Computed values

Q: What does r²SCAN give for rhombohedral Zr6CN3 [R3]?
A: The lattice parameter along the a axis is 5.675 Å, the cell length c is 15.83 Å, the density is 6.785 g/cm³, the mean nearest-neighbor separation is 2.274 Å, the min. Zr–1NN distance is 2.270 Å and the longest Zr bond length in the first coordination shell is 2.329 Å.